B2MoTi2 (P4/mbm) was studied in DFT-PBEsol, where its B0 equals 233 GPa.
Within DFT (LDA), Bi2GeSeTe3 (R3m) is found to have a B0 of 44 GPa.
Within DFT-PBEsol, GeKP (R3m) is found to have a B0 of 39 GPa.
TiTaMo2 (F-43m) was studied in DFT-PBEsol, where its B0 equals 217 GPa.
BIn4Sb5 (R3m) was studied in DFT-r2SCAN, where its B0 equals 48 GPa.
Within PET-OMat-S (machine-learned potential), GeMnRhTi (F-43m) is found to have a B0 of 191 GPa.
ordered Cd0.8Zn0.2S (I-4m2) was studied in PET-OMat-S+D3(BJ) (machine-learned potential), where its B0 equals 62 GPa.
Within MACE-MPA-0 (machine-learned potential), Sc4GeSe2Te (P2/m) is found to have a B0 of 64 GPa.
K2Ag2Cd2SeS3 (P1) was studied in DFT-PBEsol, where its B0 equals 21 GPa.
Br6Cs2LiRh (P-3m1) was studied in PET-OMAD-S (machine-learned potential), where its B0 equals 11 GPa.
TiRhZn (C2/c) was studied in DFT-PBEsol, where its B0 equals 171 GPa.
Within DFT-PBEsol, CaMg2S3 (Immm) is found to have a B0 of 71 GPa.
Within DFT-HSE06, Al2CuNiPt2Ti2 (P-4m2) is found to have a B0 of 185 GPa.
C6MoTa4V (P-3m1) was studied in DFT-PBEsol, where its B0 equals 339 GPa.
Within PET-OMat-S (machine-learned potential), NiSiSn2Sr (I4mm) is found to have a B0 of 65 GPa.
Within DFT-PBEsol, LiAuP2 (C2/m) is found to have a B0 of 46 GPa.
Within DFT-PBEsol, AlPt2SrTi (I-4m2) is found to have a B0 of 109 GPa.
Within SevenNet-0 (machine-learned potential), AgScSe3Sr (Cmcm) is found to have a B0 of 46 GPa.
As2BaCdCu (I-4m2) was studied in PET-OMAD-S (machine-learned potential), where its B0 equals 56 GPa.
Within PET-MAD-S 1.6 (machine-learned potential), HfMo3NbTa (Cmm2) is found to have a B0 of 155 GPa.
Cu2STe (R3m) was studied in PET-MAD-S 1.6 (machine-learned potential), where its B0 equals 74 GPa.
Within DFT-PBEsol, Ca2LiOSb (P4/mmm) is found to have a B0 of 61 GPa.
Cd2InNaSSe3 (Cm) was studied in PET-MAD-S 1.6 (machine-learned potential), where its B0 equals 41 GPa.
Ba3Ca3SSe5 (Cm) was studied in DFT-PBEsol, where its B0 equals 46 GPa.
Within PET-OMat-S (machine-learned potential), AuCaZn3 (I4mm) is found to have a B0 of 59 GPa.
Within DFT-PBEsol, AsGa2Ti6 (P-62m) is found to have a B0 of 137 GPa.
Within DFT-PBEsol, AuO3V (Cm) is found to have a B0 of 81 GPa.
Ba3Ga4Si4Sr (P-6m2) was studied in DFT-HSE06, where its B0 equals 54 GPa.
La2Ge2Te (R-3m) was studied in DFT (LDA), where its B0 equals 68 GPa.
Au2CaGe2Y (P-3m1) was studied in HSEsol, where its B0 equals 78 GPa.
Within PET-MAD-S 1.6 (machine-learned potential), Se5Sn2 (C2/m) is found to have a B0 of 12 GPa.
InN2Y (I4_1/amd) was studied in DFT-PBEsol, where its B0 equals 169 GPa.